Computed values

B19 PtTi (+1% biaxial strain in the (001) plane) was studied in HSE06, where its lowest optical-branch frequency at the BZ center (negative for an imaginary mode) equals 72.89 1/cm.
Within r2SCAN, AuIn₄Pd₂ (C2/m, monoclinic) (remark: doubtful: the k-mesh, or the interpolation on it, may be too coarse) is found to have a lowest optical-branch frequency at the BZ center (negative for an imaginary mode) of 62.54 1/cm.
Ga₆N₈SiZn (P4̄2m, tetragonal) was studied in PET-MAD-S 1.6 (machine-learned potential), where its lowest optical-branch frequency at the BZ center (negative for an imaginary mode) equals 148.1 1/cm, its average lattice thermal conductivity at 300 K equals 61.83 W/mK, its κL perpendicular to c at 300 K equals 62.65 W/mK, its lattice thermal conductivity in the c direction at 300 K equals 60.20 W/mK and its isotropic average of the lattice thermal conductivity tensor at 300 K in the absence of isotopic disorder equals 65.99 W/mK.
Within r2SCAN, AgLiTe (F4̄3m, cubic) is found to have a lowest optical-branch frequency at the BZ center (negative for an imaginary mode) of 113.0 1/cm.
Within PBEsol, α-B (R3̄m, rhombohedral) (+2.4% biaxial strain in the (0001) plane) is found to have a lowest optical-branch frequency at the BZ center (negative for an imaginary mode) of 482.8 1/cm, a ⟨ε∞⟩ of 9.443, a direction-averaged n(0) of 3.073 and an optical anisotropy Δn (ne − no) of -0.446. Experiment gives unstrained B (beta-rhombohedral, R-3m) an electronic permittivity of 8.4 (polycrystal, short-wavelength side of the 21 um absorption band). Experiment gives unstrained B (phase not stated) a refractive index of 3.2 (at 1000 nm).
Within PBEsol, MgZn3S2Se2 (R-3m) is found to have a lowest optical-branch frequency at the BZ center (negative for an imaginary mode) of -34.36 1/cm.
Within HSE06, half-Heusler MgPtSb (F-43m) (-1% biaxial strain in the (110) plane) is found to have a lowest optical-branch frequency at the BZ center (negative for an imaginary mode) of 138.3 1/cm.
Within rVV10, ordered In₀.₂₅Al₀.₇₅Se (P6₃mc, hexagonal) (at 4.5 GPa) is found to have a lowest optical-branch frequency at the BZ center (negative for an imaginary mode) of 19.41 1/cm.
Nb2RuCu (Fm-3m) was studied in PBEsol, where its lowest optical-branch frequency at the BZ center (negative for an imaginary mode) equals 52.01 1/cm.
Within HSE06, Cu2Ga3 (P-3m1) is found to have a lowest optical-branch frequency at the BZ center (negative for an imaginary mode) of 83.51 1/cm.
Within PBEsol, CaAl2O4 (P21/m) (+1.2% uniaxial strain along [100]) is found to have a lowest optical-branch frequency at the BZ center (negative for an imaginary mode) of 146.5 1/cm, a ⟨ε∞⟩ of 3.323 and a direction-averaged n(0) of 1.823. When unstrained CaAl2O4 (P21/c) is measured, the refractive index is 1.643 (at 589 nm, single value).
Se₂Zr (P6₃mc, hexagonal) was studied in r2SCAN+rVV10, where its lowest optical-branch frequency at the BZ center (negative for an imaginary mode) equals 19.36 1/cm.
Within PBEsol, Zr2RuCo3 (R-3m) is found to have a lowest optical-branch frequency at the BZ center (negative for an imaginary mode) of 73.99 1/cm.
Within r2SCAN, As₄In₂SnZn (I4̄2m, tetragonal) is found to have a lowest optical-branch frequency at the BZ center (negative for an imaginary mode) of 58.98 1/cm, an average lattice thermal conductivity at 300 K of 16.62 W/mK, a κL perpendicular to c at 300 K of 16.42 W/mK, a lattice thermal conductivity in the c direction at 300 K of 17.02 W/mK and an isotropic average of the lattice thermal conductivity tensor at 300 K in the absence of isotopic disorder of 16.81 W/mK.
Within PET-OMAD-S (machine-learned potential), α-O₃SiSr (+1.6% biaxial strain in the (100) plane) is found to have a lowest optical-branch frequency at the BZ center (negative for an imaginary mode) of 78.50 1/cm.
Within SevenNet-l3i5 (machine-learned potential), Al₂Mg₂O₅ (Ima2, orthorhombic) is found to have a lowest optical-branch frequency at the BZ center (negative for an imaginary mode) of -207.1 1/cm.
NiBi2 (C2/m) (+0.8% uniaxial strain along [001]) was studied in PBEsol, where its lowest optical-branch frequency at the BZ center (negative for an imaginary mode) equals 56.10 1/cm.
Within PBEsol, ordered GaAs₀.₂₅P₀.₂₅Sb₀.₅ (I4̄, tetragonal) (+1.5% uniaxial strain along [100]) is found to have a lowest optical-branch frequency at the BZ center (negative for an imaginary mode) of 63.35 1/cm.
Within PET-MAD-S 1.6 (machine-learned potential), Au₂Sr (Fd3̄m, cubic) is found to have a lowest optical-branch frequency at the BZ center (negative for an imaginary mode) of 55.12 1/cm.
Co₂CuNb₃ (P3̄m1, trigonal) (-2% uniaxial strain along [11-20]) was studied in MACE-MPA-0 (machine-learned potential), where its lowest optical-branch frequency at the BZ center (negative for an imaginary mode) equals 97.81 1/cm.
La2Rh4NiPdB2 (I4/mmm) (+1.5% uniaxial strain along [001]) was studied in r2SCAN, where its lowest optical-branch frequency at the BZ center (negative for an imaginary mode) equals 44.36 1/cm.
Within MACE-MPA-0 (machine-learned potential), FKO₂Se (P2₁/m, monoclinic) (+1.6% uniaxial strain along [100], other dimensions held) is found to have a lowest optical-branch frequency at the BZ center (negative for an imaginary mode) of 37.97 1/cm.
LuHfN (P-6m2) was studied in r2SCAN, where its lowest optical-branch frequency at the BZ center (negative for an imaginary mode) equals 53.33 1/cm.
YHf2NbO8 (I-4) was studied in MACE-MPA-0 (machine-learned potential), where its lowest optical-branch frequency at the BZ center (negative for an imaginary mode) equals 89.69 1/cm.